trigonal IrCrLaO6 (P-31c, No. 163), absolute temperature 300 K
functional: r²SCAN+U
cutoff frequency for 50% of the phonon heat transport: 61 cm⁻¹
cutoff frequency for 90% of the phonon heat transport: 217 cm⁻¹

hexagonal BaMnCO3F2 (P63/m, No. 176), absolute temperature 300 K
functional: r²SCAN+U
cutoff frequency for 50% of the phonon heat transport: 54 cm⁻¹
cutoff frequency for 90% of the phonon heat transport: 270 cm⁻¹

rhombohedral SrTiB2O6 (R-3, No. 148), absolute temperature 300 K
functional: DFT-r2SCAN
cutoff frequency for 50% of the phonon heat transport: 70 cm⁻¹
cutoff frequency for 90% of the phonon heat transport: 240 cm⁻¹

trigonal IrGe4 (P3121, No. 152), absolute temperature 300 K
functional: DFT-r2SCAN
cutoff frequency for 50% of the phonon heat transport: 42 cm⁻¹
cutoff frequency for 90% of the phonon heat transport: 82 cm⁻¹